Calculated properties

* baddeleyite-structured ZrO2(111)–AgMg(110) interface: r2SCAN+rVV10 (remark: this method failed a lab check: a work of adhesion's change between two substrates) separation work 0.97 J m-2, min(W_sep, 2γ_metal) 0.97 J m-2, contact angle 97 deg
* P6/mmm HfB2(10-11) on Pm-3m KHgF3(110): r2SCAN+rVV10 (remark: this method failed a lab check: work of separation) ideal work of separation (W_sep) 2.61 J m-2
* W2C(101)–CuAu(101) interface: r2SCAN+rVV10 separation work 3.08 J m-2, min(W_sep, 2γ_metal) 2.81 J m-2, contact angle 0 deg, separation between the metal and substrate slabs 1.89 angstrom
* monoclinic Ir4Si5(100) deposited on tetragonal Sr3SiO5(101): r2SCAN+rVV10 (remark: this method failed a lab check: work of separation) ideal work of separation (W_sep) 1.66 J m-2
* P63/mmc Ru(0001) on Pm-3m PdCu3(111): r2SCAN+rVV10 ideal work of separation (W_sep) 4.32 J m-2, shortest interatomic distance across the interface 2.66 angstrom, contact potential difference Φ(film) − Φ(substrate) 0.35 eV
* tetragonal Ta5Ge3(110) deposited on rhombohedral MgPdF6(01-12): r2SCAN+rVV10 (remark: this method failed a lab check: work of separation) ideal work of separation (W_sep) 4.94 J m-2
* P4/nmm BaHCl(001) on Ia-3 In2O3(100): r2SCAN+rVV10 ideal work of separation (W_sep) 0.72 J m-2, shortest interatomic distance across the interface 2.45 angstrom, interface dipole potential -0.82 eV
* Pnnm Zr2Se(010) on Fm-3m CoSi2(111): r2SCAN+rVV10 ideal work of separation (W_sep) 3.32 J m-2, shortest interatomic distance across the interface 2.52 angstrom, contact potential difference Φ(film) − Φ(substrate) -1.61 eV
* rhombohedral LiTaO3(11-20) deposited on rhombohedral LiNbO3(11-20): r2SCAN+rVV10 ideal work of separation (W_sep) 3.11 J m-2, shortest interatomic distance across the interface 2.01 angstrom, interface dipole potential 0.03 eV
* orthorhombic Ag3Sn(001) deposited on tetragonal Nb3B2(100): r2SCAN+rVV10 ideal work of separation (W_sep) 2.73 J m-2, shortest interatomic distance across the interface 2.35 angstrom, contact potential difference Φ(film) − Φ(substrate) 0.45 eV
* tetragonal Ag2ZnSnS4(001) deposited on tetragonal BaTiO3(100): r2SCAN+rVV10 ideal work of separation (W_sep) 0.82 J m-2, shortest interatomic distance across the interface 2.51 angstrom, interface dipole potential -0.20 eV
* cubic ScSe(100) deposited on hexagonal LaGa2(10-12): r2SCAN+rVV10 ideal work of separation (W_sep) 1.27 J m-2, shortest interatomic distance across the interface 2.85 angstrom, contact potential difference Φ(film) − Φ(substrate) -1.03 eV
* P63/mmc BN(0001) on P-3m1 BaMg2Bi2(0001): r2SCAN+rVV10 ideal work of separation (W_sep) 0.33 J m-2, shortest interatomic distance across the interface 2.89 angstrom, interface dipole potential -0.96 eV
* Ta2O5(100)–Au(001) interface: r2SCAN+rVV10 (remark: this method failed a lab check: a work of adhesion's change between two substrates) separation work 0.65 J m-2, min(W_sep, 2γ_metal) 0.65 J m-2, contact angle 122 deg
* Mo(110) on MgCO3(10−14) (calcite structure): r2SCAN+rVV10 (remark: this method failed its lab check) separation work 0.75 J m-2, min(W_sep, 2γ_metal) 0.75 J m-2, contact angle 141 deg
* WO3(001)–Rh(111) interface: r2SCAN+rVV10 (remark: this method failed a lab check: a work of adhesion's change between two substrates) separation work 0.83 J m-2, min(W_sep, 2γ_metal) 0.83 J m-2, contact angle 133 deg
* cubic La2Zr2O7(110) deposited on cubic ZnSe(110): r2SCAN+rVV10 ideal work of separation (W_sep) 0.70 J m-2, shortest interatomic distance across the interface 1.95 angstrom, interface dipole potential -1.50 eV
* cubic SrS(100) deposited on tetragonal AlInP2(100) [zincblende (110)]: r2SCAN+rVV10 ideal work of separation (W_sep) 0.46 J m-2, shortest interatomic distance across the interface 2.32 angstrom, interface dipole potential -1.72 eV
* tetragonal Nb5Si3(101) deposited on monoclinic Nb2O5(100): r2SCAN+rVV10 (remark: this method failed a lab check: work of separation) ideal work of separation (W_sep) 2.64 J m-2
* tetragonal ZrO2(001) deposited on monoclinic La2SiO5(100): r2SCAN+rVV10 ideal work of separation (W_sep) 1.46 J m-2, shortest interatomic distance across the interface 2.06 angstrom, interface dipole potential 1.72 eV
* WC-terminated W2C(110)–CoAl(110) interface: r2SCAN+rVV10 separation work 3.83 J m-2, min(W_sep, 2γ_metal) 3.83 J m-2, contact angle 64 deg, separation between the metal and substrate slabs 1.52 angstrom
* cubic VN(100) deposited on hexagonal ScTe(10-11): r2SCAN+rVV10 ideal work of separation (W_sep) 1.72 J m-2, shortest interatomic distance across the interface 2.10 angstrom, contact potential difference Φ(film) − Φ(substrate) 0.14 eV
* LaOCl(001)–Pd(111) interface: r2SCAN+rVV10 (remark: this method failed a lab check: a work of adhesion's change between two substrates) separation work 0.74 J m-2, min(W_sep, 2γ_metal) 0.74 J m-2, contact angle 127 deg
* P42/mnm MgF2(100) on P-4m2 Si3Ge(112) [diamond structure (110)]: r2SCAN+rVV10 ideal work of separation (W_sep) 0.64 J m-2, shortest interatomic distance across the interface 1.73 angstrom, interface dipole potential -0.81 eV
* rhombohedral Ti8C5(0001) deposited on cubic KHgF3(100): r2SCAN+rVV10 (remark: this method failed a lab check: work of separation) ideal work of separation (W_sep) 5.97 J m-2
* Ir(111) on PtSi(011) (MnP structure): r2SCAN+rVV10 (remark: this method failed its lab check) separation work 3.59 J m-2, min(W_sep, 2γ_metal) 3.59 J m-2, contact angle 76 deg
* rhombohedral Ca2AsI(10-14) deposited on tetragonal HgCdTe2(100) [zincblende (110)]: r2SCAN+rVV10 ideal work of separation (W_sep) 0.55 J m-2, shortest interatomic distance across the interface 2.66 angstrom, interface dipole potential -0.77 eV
* orthorhombic ScSi(010) deposited on tetragonal CuAlTe2(110): r2SCAN+rVV10 (remark: this method failed a lab check: work of separation) ideal work of separation (W_sep) 1.14 J m-2
* tetragonal YSi2(001) deposited on rhombohedral B6O(0001): r2SCAN+rVV10 (remark: this method failed a lab check: work of separation) ideal work of separation (W_sep) 3.02 J m-2
* Rh(001) on SrHfO3(001) (orthorhombic perovskite structure): r2SCAN+rVV10 (remark: this method failed a lab check: a work of adhesion's change between two substrates) separation work 1.75 J m-2, min(W_sep, 2γ_metal) 1.75 J m-2, contact angle 116 deg
* cubic LuS(100) deposited on orthorhombic Al2TiO5(010): r2SCAN+rVV10 (remark: this method failed a lab check: work of separation) ideal work of separation (W_sep) 1.45 J m-2
* orthorhombic CaAg(010) deposited on cubic NdHg(111): r2SCAN+rVV10 ideal work of separation (W_sep) 1.51 J m-2, shortest interatomic distance across the interface 2.83 angstrom, contact potential difference Φ(film) − Φ(substrate) -0.93 eV